Calculated properties

monoclinic CdAl4As4S (Cm, monoclinic) by r2SCAN meta-GGA -> magnetic moment 0.00 μB/atom
CaPt5 (P6/mmm) by r2SCAN meta-GGA -> magnetic moment 0.00 μB/atom
Y2Ni12As7 (P-6) by r2SCAN meta-GGA -> magnetic moment 0.00 μB/atom
orthorhombic NbMoN2 (Pmmn, orthorhombic) by r2SCAN meta-GGA -> magnetic moment 0.00 μB/atom